{"formula": "β-HgS", "sg": "F-43m", "xc": "DFT-r2SCAN", "calculated density [g cm⁻³]": 7.42, "formation energy ΔE_cp relative to the most competing phases [meV/atom]": 31, "cohesive energy [eV atom⁻¹]": 1.92, "Fermi-level density of states [per eV per atom]": 0.00, "lab value": "density 7.73 g/cm³ (cubic, black, 293 K), cohesive energy 95 kcal/mol (four-coordinate structure)"}
{"formula": "rhombohedral Bi7Cu2LiSb2", "sg": "R3m", "xc": "r2SCAN+rVV10", "calculated density [g cm⁻³]": 8.77, "formation energy ΔE_cp relative to the most competing phases [meV/atom]": 83, "cohesive energy [eV atom⁻¹]": 2.78, "Fermi-level density of states [per eV per atom]": 0.183}